r2SCAN, from the Fermi surface run on TaRe₂Rh₃ [P2/c] finished: mean plasma frequency = 4.45 eV
DFT-r2SCAN run on Mg₃Be₈Al₆GeSiN₁₆ [P3m1] finished: bulk modulus = 189 GPa
r2SCAN+rVV10 run on Mg4Sn11Te16 [P4/mmm], (201) surface finished: surface energy = 0.36 J/m2
DFT-r2SCAN run on KNa₇Ba₄Mg₄(PO₄)₈ [P1] finished: energy above competing phases = 2 meV/atom
DFT-r2SCAN run on Mn3Al2Si4 [C222] finished: density = 5.15 g/cm³, energy above competing phases = 93 meV/atom, cohesive energy = 4.15 eV/atom
DFT-r2SCAN run on Ba3BeO3(O2) [Pmma] finished: net magnetic moment = 0.00 μB/atom
DFT-r2SCAN run on SrLa₃W₃ReN₁₂ [R3], neutral V_N center finished: change of the net moment by a vacancy = 0.00 μB
r2SCAN+U run on BeWO4 [P3121] finished: volume = 14.5 Å³/atom
DFT-r2SCAN run on Sr₄Zr₃O₁₀ [Pbca] finished: shear modulus = 73 GPa, Young's modulus = 187 GPa
r2SCAN+rVV10 run on silver chromium diselenide [R3m] finished: formation energy = -0.57 eV/atom
DFT-HSE06 run on CsMg₄P₃ [P4/mmm] finished: calculated band gap = 2.02 eV
DFT-PBEsol run on B2 ruthenium aluminide [Pm3̄m], (110) surface finished: surface energy = 2.53 J/m2
DFT-r2SCAN run on Ni₂BeSi₂ [P3̄m1] finished: net magnetic moment = 0.00 μB/atom
DFT-r2SCAN run on Mn₅Si₃B [Cmc2₁] finished: largest atomic moment = 2.93 μB, magnetisation = 1.42 T, size of the spin polarisation at Fermi level = 6 %, lead of parallel spins over the best other order = 29 meV per magnetic atom
DFT-r2SCAN run on KScIr₅Ge₂ [P4/mmm] finished: formation energy = -0.43 eV/atom
DFT-r2SCAN run on ScVFe2 [Fm-3m] finished: net magnetic moment = 0.40 μB/atom
HSE06+D3 run on Y₂Sn₃S₆ [C2/m] finished: formation energy = -1.30 eV/atom
r2SCAN+rVV10, without spin-orbit coupling, over all directions run on Mg₁₀ZnO₁₀(OH)F [R3m] finished: mean electron effective mass = 0.52 m_e
DFT-r2SCAN run on Pd₂GaSi [P2₁], (102̄) surface finished: work function = 4.76 eV
DFT-r2SCAN run on Hf₂PbB₃ [P6̄m2] finished: shear modulus = 71 GPa, Young's modulus = 174 GPa
DFT-PBEsol run on La3Mg3Ni2Al [P-62m], (10-12) surface, no spin finished: surface energy = 0.94 J/m2
DFT-r2SCAN run on Ba7Ta8O24 [P-3m1] finished: net magnetic moment = 0.00 μB/atom
DFT-r2SCAN run on Rh₄IrCd₂SiB₂ [P4/mbm], Hᵢ center finished: binding energy of one added H atom = -0.91 eV, volume that one added H atom takes up = 4.0 Å³, change of the cell's net moment with one H atom added = 0.00 μB
DFT-r2SCAN run on LuNi [Cmcm] finished: root-mean-square Fermi velocity = 5.00 10⁵ m/s, plasma frequency along a = 4.74 eV, plasma frequency along b = 3.59 eV, plasma frequency along c = 5.53 eV